According to r2SCAN+D3(BJ), AlGaS3 (R3m) has a calculated E$_g$ (direct) of 1.572 eV.

At the DFT-PBEsol level, PbBe$_3$S$_4$ (P-43m, No. 215) shows a static k value of 11.5.

According to DFT (r2SCAN), SnZnCl$_6$ (P3, No. 143) has an enthalpy of formation of -1.11 eV atom⁻¹.

At the hybrid DFT (HSE06) level, ZrCu$_2$BeS$_4$ (P1, No. 1) shows an enthalpy of formation of -1.00 eV atom⁻¹.

At the SG4 level, Be$_2$Hg$_3$Te$_5$ (R-3m, No. 166) (remark: doubtful: it includes the strain energy of another functional's geometry) shows an enthalpy of formation of 0.01 eV atom⁻¹.

At the OFR2 level, Al$_4$Ni (I4/m, No. 87) shows a calculated E$_{gap}$ of 0.00 eV.

At the PET-OMat-S (machine-learned potential) level, RuNiCu$_6$Rh$_4$ (P-1, No. 2) (remark: without LO-TO splitting) shows a top zone-centre optical mode of 249 1/cm.

At the r2SCAN+D3(BJ) level, C4H12F4O2Se2Sn2 (P-1) (at 0.5 GPa) shows a unit cell dimension a of 5.601 angstrom, a lattice constant b of 7.503 angstrom, a cell length c of 7.760 angstrom, a theoretical density of 3.164 g/cm3, a mean NN distance of 1.408 angstrom and a minimum first-shell coordination distance d$_{min}$ of O of 1.715 angstrom.

According to DFT (LDA), AlInSbAs (P3m1, No. 156) has an elastic stiffness coefficient c$_{44}$ of 23.10 GPa, a Voigt-Reuss-Hill Poisson ratio ν$_{VRH}$ of 0.285, a Vickers hardness H$_V$ from an empirical formula of 4.367 GPa, a longitudinal sound velocity v$_l$ (polycrystalline) of 4.370 km s⁻¹, an isotropic aggregate V$_S$ of 2.397 km s⁻¹ and a Θ$_D$ (elastic) of 262.3 K.

According to DFT (r2SCAN), Cd4Mg3S6Se (R3m) has a hole conductivity effective mass (directional harmonic mean) of 0.516 m_e.

At the hybrid DFT (HSE06) level, Ti2Cu3Ru (Cmmm) shows a D(E) averaged from about 0.2 eV below to about 0.2 eV above E$_F$ of 0.556 states/eV per atom.

According to DFT-PBEsol, MgMoN2 (P63/mmc) (+3% biaxial strain in the (0001) plane) (remark: doubtful: the gap is so narrow that the bands may be inverted) has a conduction-band effective mass of 0.54 m_e.